Calculated properties

neutral Lu atom interacting with a neutral Pb atom in vacuum, pair energy minus the sum of the isolated-atom energies, lowest state found by scalar-relativistic PBE0 (remark: not checked against measurements; lacks spin-orbit coupling, which matters here) → interatomic potential at 2 Å 4.831 eV, interatomic potential at 2.2 Å 0.995 eV, interatomic potential at 2.4 Å -0.834 eV, interatomic potential at 2.6 Å -1.699 eV
neutral Os atom interacting with a neutral Tl atom in vacuum, pair energy minus the sum of the isolated-atom energies, lowest state found by scalar-relativistic Hartree-Fock (remark: not checked against measurements; lacks spin-orbit coupling, which matters here) → interatomic potential at 2 Å 6.126 eV, interatomic potential at 2.2 Å 2.248 eV, interatomic potential at 2.4 Å 0.529 eV
neutral Ta atom interacting with a neutral Pb atom in vacuum, pair energy minus the sum of the isolated-atom energies, lowest state found by scalar-relativistic Hartree-Fock (remark: not checked against measurements; lacks spin-orbit coupling, which matters here) → interatomic potential at 1.2 Å 148.5 eV, interatomic potential at 1.3 Å 99.56 eV, interatomic potential at 1.4 Å 67.35 eV, interatomic potential at 1.5 Å 45.84 eV, interatomic potential at 1.6 Å 31.35 eV, interatomic potential at 1.8 Å 14.77 eV
neutral Hf atom interacting with a neutral Hg atom in vacuum, pair energy minus the sum of the isolated-atom energies, lowest state found by scalar-relativistic Hartree-Fock (remark: not checked against measurements; lacks spin-orbit coupling, which matters here) → interatomic potential at 1.8 Å 13.45 eV, interatomic potential at 2 Å 6.873 eV, interatomic potential at 2.2 Å 3.570 eV, interatomic potential at 2.4 Å 1.933 eV, interatomic potential at 2.6 Å 1.095 eV, interatomic potential at 2.8 Å 0.651 eV
neutral Ta atom interacting with a neutral Hg atom in vacuum, pair energy minus the sum of the isolated-atom energies, lowest state found by scalar-relativistic MP2 (remark: not checked against measurements; lacks spin-orbit coupling, which matters here) → interatomic potential at 1.2 Å 128.3 eV, interatomic potential at 1.3 Å 83.37 eV, interatomic potential at 1.4 Å 54.78 eV, interatomic potential at 1.5 Å 36.29 eV, interatomic potential at 1.6 Å 24.14 eV, interatomic potential at 1.8 Å 10.61 eV